Calculated properties

Within HSE06 with r²SCAN's spin-orbit shift, a bilayer with Mo0.75W0.25S2 on top of In2Se3-tet is found to have a theoretical lower sheet's gap of 1.50 eV and a theoretical upper sheet's gap of 2.06 eV. trigonal MgCl2(0001) contacted by cubic Ta(110) was studied in r²SCAN+rVV10 with HSE06 band edges (remark: this method failed a lab check: a barrier's change between two metals on one substrate), where its electron barrier equals 2.45 eV and its hole barrier equals 4.55 eV.